We ran MACE-MPA-0 (machine-learned potential) on Ga2KNaTe4 (#97) ([110] axis strained by +2%, remaining dimensions unchanged) and found that its energy relative to the unstrained cell is 1.109 meV/atom and its uniaxial stress, positive in tension is 0.542 GPa.
When ordered Ge0.625Si0.375 (#25) ([100] axis strained by +1.5%, remaining dimensions unchanged) is calculated with Tersoff (force field), the energy relative to the unstrained cell is 2.511 meV/atom and the uniaxial stress, positive in tension is 2.454 GPa.
When TiW (#11) ((001)-plane biaxial strain: +0.5%) is calculated with EAM (force field), the energy relative to the unstrained cell is 0.896 meV/atom and the mean in-plane stress, positive in tension is 1.653 GPa.
We ran rev-vdW-DF2 on MoSeTe3W (#156) (applied [11-20]–[1-100] shear of +1.5%) and found that its energy relative to the unstrained cell is 0.937 meV/atom and its shear stress is 0.835 GPa.
We ran PET-OMat-S (machine-learned potential) on TiMoRe2 (Fm-3m) (-3% biaxial strain in the (110) plane, other dimensions held) and found that its energy relative to the unstrained cell is 58.29 meV/atom and its mean in-plane stress, positive in tension is -22.11 GPa.
When ordered Si0.5Ge0.5 (#187) ((10-10)-plane biaxial strain: -0.5%) is calculated with PET-OMat-S (machine-learned potential), the energy relative to the unstrained cell is 0.596 meV/atom and the mean in-plane stress, positive in tension is -0.858 GPa.
We ran PBEsol on Co3RuSi8 (#65) ((001) biaxial strain, ε_∥ = -2.25%, ε_⊥ = 0) (remark: doubtful) and found that its energy relative to the unstrained cell is 18.98 meV/atom.
When ordered Hf0.25Ti0.75O2 (#21) ((001)-plane biaxial strain: -1%) is calculated with GFN1-xTB (tight binding), the energy relative to the unstrained cell is 1.311 meV/atom and the mean in-plane stress, positive in tension is -1.938 GPa.
When C3PbSn2 (#156) ([0001] axis strained uniaxially by -1%) is calculated with PBE+D3, the energy relative to the unstrained cell is 1.311 meV/atom and the uniaxial stress, positive in tension is -2.469 GPa.
We ran PBE on Al3AsP2 (#156) ([0001] axis strained by +1.5%, remaining dimensions unchanged) and found that its energy relative to the unstrained cell is 2.260 meV/atom and its uniaxial stress, positive in tension is 2.247 GPa.
We ran r2SCAN on O6TiV3 (#146) ((0001)-plane biaxial strain: +1%) (remark: doubtful: it includes the strain energy of another functional's geometry) and found that its energy relative to the unstrained cell is -5.743 meV/atom.
When In2Ga3AlN6 (P3m1) (+1.6% biaxial strain in the (11-20) plane, other dimensions held) is calculated with GFN1-xTB (tight binding), the energy relative to the unstrained cell is 4.826 meV/atom and the mean in-plane stress, positive in tension is 3.250 GPa.
When anhydrite (CaO4S) (#63) ([100] axis strained uniaxially by +1.6%) is calculated with r2SCAN, the energy relative to the unstrained cell is 0.954 meV/atom and the uniaxial stress, positive in tension is 1.933 GPa.
When AsNaZn (#129) ((001)-plane biaxial strain: +1.5%) is calculated with r2SCAN, the energy relative to the unstrained cell is 2.616 meV/atom and the mean in-plane stress, positive in tension is 1.471 GPa.
When FPSbTl (#160) ([1-100] axis strained by +1.5%, remaining dimensions unchanged) is calculated with rev-vdW-DF2, the energy relative to the unstrained cell is 0.874 meV/atom and the uniaxial stress, positive in tension is 1.058 GPa.
We ran SevenNet-l3i5 (machine-learned potential) on AsAu2O8P (#5) ((001)-plane biaxial strain: +0.5%) and found that its energy relative to the unstrained cell is 0.113 meV/atom and its mean in-plane stress, positive in tension is 0.228 GPa.
When Al4Cu15 (#123) ((001)-plane biaxial strain: +3%) is calculated with EAM (force field), the energy relative to the unstrained cell is 7.184 meV/atom and the mean in-plane stress, positive in tension is 3.024 GPa.
We ran PET-OMat-S (machine-learned potential) on γ-Fe2SiO4 (Fd-3m) (-3% biaxial strain in the (001) plane) and found that its energy relative to the unstrained cell is 17.18 meV/atom and its mean in-plane stress, positive in tension is -9.777 GPa.
We ran rev-vdW-DF2 on 2H-Se2W (#194) ((0001)-plane biaxial strain: -1.5%) and found that its energy relative to the unstrained cell is 6.752 meV/atom and its mean in-plane stress, positive in tension is -3.523 GPa.
When CPb3 (#115) ((001)-plane biaxial strain: +3%) is calculated with PET-MAD-S 1.6 (machine-learned potential), the energy relative to the unstrained cell is 8.526 meV/atom and the mean in-plane stress, positive in tension is 1.499 GPa.
We ran WC on HfO2 (#137) ((110) biaxial strain, ε_∥ = +2%, ε_⊥ = 0) and found that its energy relative to the unstrained cell is 13.23 meV/atom and its mean in-plane stress, positive in tension is 9.011 GPa.
We ran PBE on ThCr2Si2-type Co2PrSi2 (#139) ((001)-plane biaxial strain: -0.8%) (remark: doubtful: the reference from which the result counts may be unsound) and found that its energy relative to the unstrained cell is -2.450 meV/atom.
When Hf2O8TiZr (#6) ([010] axis strained uniaxially by +0.8%) is calculated with PBEsol, the energy relative to the unstrained cell is 0.388 meV/atom and the uniaxial stress, positive in tension is 1.658 GPa.
We ran PBE on ordered In1.5Ga0.5O3 (#146) (applied [0001]–[11-20] shear of +3.38%) and found that its energy relative to the unstrained cell is 2.589 meV/atom and its shear stress is 1.954 GPa.
We ran rigid-ion Morse (force field) on ordered Mg0.25Zn0.75O (#156) ((0001)-plane biaxial strain: +0.8%) and found that its energy relative to the unstrained cell is 0.753 meV/atom and its mean in-plane stress, positive in tension is 1.262 GPa.
When LaNaO6Ti2 (#121) ((100)-plane biaxial strain: +2.4%) is calculated with PBE, the energy relative to the unstrained cell is 12.72 meV/atom and the mean in-plane stress, positive in tension is 7.165 GPa.
We ran PET-MAD-S 1.6+D3(BJ) (machine-learned potential) on BaBiNaO6Zr (#216) ((001)-plane biaxial strain: -2.4%) and found that its energy relative to the unstrained cell is 20.01 meV/atom and its mean in-plane stress, positive in tension is -9.692 GPa.
When Ge5Si (#44) ([100] axis strained uniaxially by -2%) is calculated with LDA, the energy relative to the unstrained cell is 4.048 meV/atom and the uniaxial stress, positive in tension is -3.071 GPa.
We ran PBEsol on GeMoS8Y2 (#119) ((001)-plane biaxial strain: -1%) and found that its energy relative to the unstrained cell is 1.550 meV/atom and its mean in-plane stress, positive in tension is -1.010 GPa.
When ordered In0.6Ga0.4As (#160) ((11-20)-plane biaxial strain: +0.8%) is calculated with LDA, the energy relative to the unstrained cell is 1.216 meV/atom and the mean in-plane stress, positive in tension is 0.968 GPa.
When cubic SiV3 ((001) biaxial strain, ε_∥ = +3%, ε_⊥ = 0) is calculated with PBEsol (remark: doubtful), the energy relative to the unstrained cell is 27.92 meV/atom.
When Mo3S3Se5W (#156) ((0001)-plane biaxial strain: -1.5%) is calculated with PET-MAD-S 1.6+D3(BJ) (machine-learned potential), the energy relative to the unstrained cell is 6.441 meV/atom and the mean in-plane stress, positive in tension is -3.682 GPa.